Calculated properties

At the DFT-LDA level, GaN:Sr,Si (4.17 and 4.17 cat%, respectively), layered hexagonal structure with the layers fixed flat (stress-free, one quasi-random Ga44Sr2Si2N48 cell) (remark: not checked against measurements) shows an energy relative to the wurtzite-type (B4) structure of 475.8 meV per formula unit.
At the r2SCAN+rVV10 level, an isolated Re adatom on a 1T-SnS2 monolayer (remark: a lower site may have been missed) shows a closest S separation at the diffusion saddle point (lowest-barrier hop) of 2.20 Å, a height above the topmost atom of the clean surface at the saddle point of the lowest-barrier hop of 1.02 Å, a Bader partial charge at the lowest-barrier hop's transition state of 0.91 e and an absolute Hirshfeld spin moment of the adatom at the saddle point of the easiest hop of 0.89 μB.
According to HSE06 on r2SCAN+rVV10 geometries, cerium-doped ZrO2, antipolar orthorhombic phase (Pbca), dopant concentration 6.25% of cation sites (clamped to the polar phase's (001) plane at +2% biaxial strain, in its own lowest orientation, one quasi-random Zr30Ce2O64 cell) (remark: not checked against measurements) has an energy relative to the polar orthorhombic Pca2_1 film of -3.7 meV per formula unit.
According to PBEsol ΔSCF on r2SCAN+rVV10 geometries, a surface O atom (bonded to 4 La; 0.7 Å below the adsorbate-free surface's top heavy atom) beside reacted SiHMe3 (split into C3H9Si (on O) and H (on La)) on bare hexagonal La2O3(0001) (coverage 0.83 per nm²) (remark: its lab check passed, but had no case like this; the substrate's O line converged slowly; other products may be lower; a little less sure, as it converged slowly) has an O 1s CLS relative to the substrate component of -0.03 eV.
At the DD-r2SCAN level, N on O's site next to Y on Ge's site in alpha-quartz GeO2 in P3121 (in its lowest form at each charge) (remark: not checked against measurements) shows a V_rel (q = 0) of 22.4 Å³.
At the collision-limit rate theory on ωB97M-V//ωB97X-D3(BJ) level, the protolytic ligand substitution of IrCl(CO)3(g) with (CH3)2NNH2(g) that produces Ir(CH3N(CH3)NH)(CO)3(g) and releases HCl(g) (remark: this method missed its lab check on rates; no saddle was found, and the real rate may be far lower) shows a common logarithm of an upper bound on the high-pressure-limit reaction probability per collision at 100 °C of -12.3, a common logarithm of an upper bound on the high-pressure-limit reaction probability per collision at 200 °C of -10.1, a common logarithm of an upper bound on the high-pressure-limit reaction probability per collision at 300 °C of -8.7 and a common logarithm of an upper bound on the high-pressure-limit reaction probability per collision at 400 °C of -7.6.
According to HSE06 ΔSCF on r2SCAN+rVV10 geometries, an F atom (bonded to Si of the surface) of reacted NF3 (split into FN (on Ge and Si), F (on Si) and F (on Ge)) on Si0.5Ge0.5(100)-(2×1) with the dangling bond of every dimer atom saturated by one Cl (coverage 0.82 per nm²) (remark: one random arrangement of the alloy; other products may be lower) has a BE(F 1s) relative to E_vac of the surface prior to adsorption (single-line experimental calibration) of 691.49 eV.
According to r2SCAN ΔSCF, the Mg_Ga–v_As center in zinc blende GaAs in F-43m, no. 216 (charge +2, atom: As with 3 Ga at 2.42 to 2.45 Å and 1 Mg at 2.49 Å, 2.5 Å from the defect) (remark: such values missed their lab check; one k-point can split like atoms by about 0.3 eV) has a binding-energy shift of the As 3d photoemission peak from its position in the defect-free material of 0.02 eV, an initial-state component of the arsenic 3d XPS chemical shift, referenced to the defect-free host of -0.06 eV and a core-hole screening component of the arsenic 3d XPS chemical shift vs. the defect-free crystal of 0.08 eV.
At the TASK level, Ge on Ga's site with added H near the interface of Al2O3 on GaN(0001) (3.5 Å into the GaN from interface 1, the Ga face, (0001), of GaN against Al2O3) (remark: one site in one model; one charge is only metastable; the passivant doesn't stay bonded at the defect; its depth differs with its charge; the same calculation in HSE06 missed its lab check) shows a +2/+1 trap level above the GaN valence band edge of 3.97 eV.
At the binary-encounter-Bethe (BEB) theory on Hartree-Fock orbitals with an ωB97M-V threshold level, gaseous LaEt2(OH) (name: diethyl(hydroxo)lanthanum) (remark: not checked against measurements) shows a total electron ionization (EI) cross-section maximum of 19.5 Å² and an electron ionization (EI) cross-section peak energy of 72 eV.
According to ωB97M-V/C-PCM//B3LYP-D4, the aqueous cleavage of the Ge-O bond of Ge(GeH3)3-OH (a cluster model of germanium) by HF2⁻ (3 further explicit waters, etchant at 1 mol/L, an alternative to the lowest path found, associative path) (remark: this method missed its lab check; rough, as a constrained structure stands in for a saddle) has a Gibbs energy of activation at 25 °C taken as the largest increase from the reactants or any preceding minimum of 61.0 kJ/mol.
According to r2SCAN on HSE06 geometries, Mg on Al's site next to a vacancy of O in θ-Al2O3 in C2/m (charge 0, spin 1/2, on the O site with 3 Al at a mean 1.83 Å and the Al site with 6 O at a mean 1.93 Å, about C1 symmetry, nucleus: Mg with 5 O at 1.95 to 2.10 Å, part of the defect, 3.33 Å from the atom with the most spin) (remark: this charge is never the stable one; the isotropic part lacks core polarization) has a ²⁵Mg isotropic hyperfine coupling constant of -6.51 MHz and an anisotropic ²⁵Mg hyperfine coupling constant b (A∥ = a + 2b) of -1.13 MHz.
At the HSE06 on r2SCAN geometries level, sodium on the cadmium sublattice at the Cd-core 30° Shockley partial dislocation in CdTe in F-43m, no. 216 (Burgers vector 1/6⟨112⟩, line along ⟨110⟩, glide plane (111), core structure: glide set, unreconstructed, one defect per 18.5 Å of line) (remark: the same calculation in r2SCAN missed its lab check in Si; includes the potential of a charged line, which depends on the cell) shows a defect–dislocation binding energy for q = -1, positive for attraction of 0.65 eV.
At the LC-ωPBE-D3(BJ)/SMD//B3LYP-D4 level, acetic-acid-assisted hydrolysis of the Si-O bond in SiF3-OSi(OH)3, a cluster model of SiO2, in aqueous solution (3 further explicit waters, etchant at 1 mol/L, an alternative to the lowest path found, associative path) (remark: this method missed its lab check) shows a Gibbs energy of activation at 25 °C taken as the largest increase from the reactants or any preceding minimum of 34.0 kJ/mol.
At the rev-vdW-DF2 level, the reaction SiH2I2* → SiHI2* + H* on Si-terminated NiSi2(111) precovered with 1.7 PF3 per nm² (1.15 nm² cell) (remark: this method missed its lab check on clean surfaces' barriers; it binds differently on the clean surface) shows a change in apparent activation energy relative to the clean surface, both measured from the gas phase of -0.13 eV.
According to r2SCAN with HSE06 band edges, the point defect Si_La in rhombohedral LaAlO3 in R-3c, no. 167 (in the growth that favours it most, with chemical potentials relative to the elements of 0 eV for Si and -2.75 eV for La) (remark: not checked against measurements) has a charge-state +1 formation energy (E_F at the VB maximum) of 0.75 eV, a charge-state 0 formation energy (E_F at the VB maximum) of 4.48 eV, a charge-state -1 formation energy (E_F at the VB maximum) of 7.74 eV and a midgap formation energy of 3.41 eV.